Simulation summary

With DFT (r2SCAN), we obtain for Th₁₁Fe₁₂C₁₈ (space group I-43m) a net magnetic moment μ of 0.00 μ_B/atom.

With r2SCAN+U, we obtain for FeV₃O₈ (space group P1) a net magnetic moment μ of 0.25 μ_B/atom.

Calculations on the (311) surface of RbAu (space group Fm-3m) with r2SCAN+rVV10 yield a surface energy σ of 0.31 J/m².

Calculations on LaSeS (space group P2₁/c) (temperature: 300) with hybrid DFT (HSE06) yield a 4-phonon scattering normalised by total scattering for heat-transporting modes at 300 K (phonon Boltzmann equation, HSE06 hybrid DFT) of 5.8 % and a HSE06 BTE mean free path Λ50 at 50% thermal conductivity accumulation at 300 K of 15.4 nm.

Calculations on V₂B (space group P4₂/mnm) with Meep, on r2SCAN yield a WGP ER (λ = 365 nm) of 38.5 dB and a transmission of the wire grid at 365 nm of 65 %.

With r2SCAN+rVV10, we obtain for Ga₂SbAs (space group Pmn2₁) an atomic volume of 25.3 Å³ per atom.

Calculations on ScZr₄Os₅ (space group R-3m) with DFT (r2SCAN) yield a shear modulus of 108 GPa and a Young's modulus E of 277 GPa.

With hybrid DFT (HSE06), we obtain for GdAu₃O₆ (space group R-3) a calculated Eg (direct) of 2.94 eV and a calculated fundamental gap including spin–orbit effects of 2.80 eV.